At the ωB97M-V/SMD//B3LYP-D4 level, F⁻-induced Si–C bond rupture in SiF3-CH2Si(OH)3 (a molecular model of SiC or SiCO) in aqueous media (explicit solvation by 3 further H2O, 1 mol dm⁻³ etchant, by an associative mechanism) (remark: this method missed its lab check) shows an Eel(reactant complex) − Eel(separated reactants) of -59.4 kJ mol⁻¹, a ΔEel(separated reactants → TS1, Si–O formation + H transfer) of -26.0 kJ mol⁻¹, an electronic energy of intermediate 1 (adduct) referenced to the infinitely separated reactants of -74.3 kJ mol⁻¹, an electronic energy of the second transition state relative to the separated reactants (Si-F forms and 3 H transfers) of -24.1 kJ/mol, an electronic energy of the addition intermediate Int2 relative to the separated-reactant asymptote of -80.0 kJ mol⁻¹ and a TS3 electronic energy referenced to the free reactants (Si-C bond-breaking and H-transfer step) of 25.6 kJ mol⁻¹.

According to rev-vdW-DF2, solid C12H27S3Sb (SMILES CC(C)(C)[S][Sb]([S]C(C)(C)C)[S]C(C)(C)C) (molecular crystal, space group P63, 2 formula units per primitive cell, an ordered model of a disordered crystal) (remark: this method missed its lab check on differences between like compounds) has a ZPE(gas) − ZPE(crystal) of -1.9 kJ mol⁻¹.

According to DFT (r2SCAN), Ni2Si (space group Pnma) (Co2Si-type structure, axes b < a < c, in tension along [001], other stresses relaxed) (remark: not checked against measurements) has an engineering strain at the peak of the tensile stress–strain curve of 18.8 %.

At the DFT (r2SCAN) level, Ru segregated at the Σ5 (210)[001] symmetric tilt grain boundary in bcc W (1 solute atom per 0.90 nm²) (remark: not checked against measurements) shows a solute segregation energy at the fracture surface, lowest-energy site of both surfaces, relative to a substitutional site in bulk W (negative means attraction to the surface) of -1.83 eV.